First-principles data

We ran OFR2 on SrPbFeTaO6 (space group F-43m) (remark: not the ground state) and found that its formation energy is -2.28 eV per atom. When Pb6SSe4Te (space group P3m1) is calculated with DFT-LDA (remark: doubtful: it includes the strain energy of another functional's geometry), the formation energy is -0.50 eV per atom. When Sr2MgPbS4 (space group P2/m) is calculated with DFT (PBEsol), the formation energy is -1.54 eV per atom. We ran HSE06 hybrid DFT on TaTi2Si3C6 (space group P3m1) (remark: doubtful: it includes the strain energy of another functional's geometry) and found that its formation energy is -0.13 eV per atom. We ran MS1 on W3Co (space group Pm-3n) and found that its formation energy is 0.15 eV per atom. We ran rVV10 on SrPtGa2 (space group R-3m) (remark: doubtful: it includes the strain energy of another functional's geometry) and found that its formation energy is -0.63 eV per atom. We ran r2SCAN+rVV10+SOC on Nb2SnSe6 (space group P-3m1) and found that its formation energy is -0.75 eV per atom. We ran rMS-RPBEl on In2Ga3As3Bi2 (space group R3m) (remark: doubtful: the cell isn't fully relaxed) and found that its formation energy is -0.10 eV per atom. We ran HSE06 hybrid DFT on quaternary Heusler MnCoNiSn (space group F-43m) and found that its formation energy is -0.39 eV per atom. We ran r2SCAN+rVV10 on GaNbO4 (space group Pnc2) and found that its formation energy is -2.60 eV per atom. We ran HSE06 hybrid DFT on La4CuAu2Ge (space group Pmm2) and found that its formation energy is -0.68 eV per atom. When Y2ZrO5 (space group Cmcm) is calculated with r2SCAN meta-GGA, the formation energy is -3.73 eV per atom. When Hf2V2CN2 (space group Imm2) is calculated with HSE06 hybrid DFT, the formation energy is -1.00 eV per atom. We ran PET-OMat-S (machine-learned potential) on MoRhAl (space group I4mm) and found that its formation energy is -0.48 eV per atom. We ran r2SCAN meta-GGA on full-Heusler Ba2AuSb and found that its formation energy is -1.12 eV per atom. We ran DFT-LDA on Ba2Sc2P2N (space group I4/mmm) (remark: doubtful: it includes the strain energy of another functional's geometry) and found that its formation energy is -1.47 eV per atom. When HfScTa4 (space group F-43m) is calculated with r2SCAN meta-GGA, the formation energy is 0.19 eV per atom. We ran r2SCAN+D3(BJ)-ATM on N4S5 (space group P21) and found that its formation energy is 0.63 eV per atom. We ran WC on defect chalcopyrite CdAl2Se4 (remark: doubtful: it includes the strain energy of another functional's geometry) and found that its formation energy is -0.80 eV per atom. We ran PET-MAD-S 1.6 (machine-learned potential) on Cs5H3F2 (space group C2/m) and found that its formation energy is -1.29 eV per atom. We ran r2SCAN meta-GGA on BaPd2P2 (space group I4/mmm) and found that its formation energy is -0.84 eV per atom. We ran DFT-LDA on CaSi3Ge (space group Fmm2) (remark: doubtful: it includes the strain energy of another functional's geometry) and found that its formation energy is -0.14 eV per atom. We ran HSE06 hybrid DFT on Ru4NiPdAl4 (space group Amm2) and found that its formation energy is -0.53 eV per atom. We ran DFT-LDA on Ta3MoSi2 (space group Cmmm) (remark: doubtful: it includes the strain energy of another functional's geometry) and found that its formation energy is -0.25 eV per atom. When La2Ti2SiO9 (space group C2/m) is calculated with HSE06 hybrid DFT, the formation energy is -3.39 eV per atom. We ran HSE06 hybrid DFT on CaFeRuGe2 (space group I-4m2) and found that its formation energy is -0.46 eV per atom. We ran PET-OMAD-S (machine-learned potential) on Cd4MgTe5 (space group I-4m2) and found that its formation energy is -0.47 eV per atom. When MgLaNi2As2 (space group P-3m1) is calculated with SCAN (remark: doubtful: it includes the strain energy of another functional's geometry), the formation energy is -0.86 eV per atom. When β-Sn3N4 (space group P63/m) is calculated with PBEsol+D3 (remark: doubtful: it includes the strain energy of another functional's geometry), the formation energy is 0.16 eV per atom. We ran SevenNet-l3i5 (machine-learned potential) on In4AlN2P3 (space group R3m) and found that its formation energy is -0.13 eV per atom. We ran DFT (PBEsol) on ordered Ba0.25Ca0.75ZnGe (space group C2/m) and found that its formation energy is -0.53 eV per atom. We ran RPA@r2SCAN on KCP (space group Cc) and found that its formation energy is 0.35 eV per atom.